Calculated properties

[LC-ωPBE-D3(BJ)/SMD//B3LYP-D4] aqueous oxidation of the Si-Si bond of SiH(OSiH3)2-SiH3 (a cluster model of silicon's native oxide) by H2SO5, 3 further explicit H2O molecules, [etchant] 1 M, preassociated, alternative path, multistep oxidation pathway (remark: this method missed its lab check): Gibbs free energy barrier at 25 °C (largest rise from the reactants or any preceding minimum) = 119.3 kJ mol⁻¹